vanadium selenide (V2Se3) (#12), +0.8% [010] uniaxial strain by r2SCAN+D3(BJ) => lattice parameter a 12.97 Å, lattice parameter b 3.222 Å, unit-cell parameter c 11.33 Å, mass per unit volume 5.780 g/cm3, mean nearest-neighbor separation 2.457 Å, smallest first-neighbour distance of selenium 2.427 Å